Computed values

When Ni substituting for Pt (13-fold site) in Mg5Pt6Al in Immm (1 in 12) is calculated with GGA-PBEsol, the substitution energy E_sub is 1.3 eV. When In substituting for Co (In_Co) (site 1 of 2) in Co₃Se₄O₁₀Cl₂ in C2/m (1 in every 6 substituted) is calculated with HSE06 (remark: doubtful: it includes the strain energy of another functional's geometry), the substitution energy E_sub is 2.1 eV. We ran PET-MAD-S 1.6+D3(BJ) (machine-learned potential) on Ge substituting for In in NaAgIn2Te4 in I-42m (1 in 8) and found that its substitution energy E_sub is 1.5 eV. We ran r²SCAN on Sb substituting for Sn (Sb_Sn) in Au₃SnP₇ in P2₁/m (1 in every 4 substituted) and found that its substitution energy E_sub is 1.0 eV. We ran HSE06 on Ga substituting for Si (Ga_Si) (site 2 of 2) in Pd₂Si (palladium silicide) in P31m (1 in every 9 substituted) and found that its substitution energy E_sub is 0.0 eV. When P substituting for S (P_S) (3-fold site) in TlCuHfS₃ in Cmcm (1 in every 18 substituted) is calculated with GGA-PBEsol, the substitution energy E_sub is 2.0 eV. We ran AM05 on Zn substituting for Mn (Zn_Mn) in Sr₃MnN₃ in Cmcm (1 in every 4 substituted) (remark: doubtful: it includes the strain energy of another functional's geometry) and found that its substitution energy E_sub is 1.4 eV. We ran HSE06 on Ga substituting for Zn in AuCu2Zn in P4/mmm (1 in 8) (remark: doubtful: it includes the strain energy of another functional's geometry) and found that its substitution energy E_sub is 0.0 eV.